Computed values

r2SCAN+rVV10 gives the (101) surface of Cu(SCN)2 in P-1 (ending in Cu(SCN)2 over Cu(SCN)2) a theoretical gap at face of 0.90 eV.
DFT-r2SCAN gives a neutral La-site vacancy in rhombohedral Ni₃La in R3̄m, no. 166 (6c position, (x, y, z) = (0, 0, 0.14), lanthanum-rich environment) a defect formation energy of 1.31 eV.
r2SCAN+rVV10 gives the S–Se exchange defect in rhombohedral Hg₅Se₄S in R3m, no. 160 (charge: 0) an energy to exchange two nearby atoms of -0.06 eV.
r2SCAN with HSE06 band edges gives Mg on Bi's site in Bi2O2(SeO4) in Ccce (in equilibrium with the phases into which the crystal would decompose) a formation energy with Fermi level at valence band top (charge +2) of 0.24 eV and a formation energy with Fermi level at valence band top (charge -1) of 3.05 eV.